* rutile-structured TiO2 with 2 yttrium substituted for titanium and 1 missing oxygen atom per 8 formula units, RuO2-clamped (110) epitaxial film, most stable arrangement identified, space group Cm: DFT-LDA (remark: not checked against measurements; the rutile cell may be better seen as another phase, as it has trigonal-prismatic sites; the rutile cell is partly reconstructed; for one orientation of the dopants) strain energy relative to the unstrained cell 54.6 meV per formula unit, ⟨σ∥⟩ (tension positive) -3.1 GPa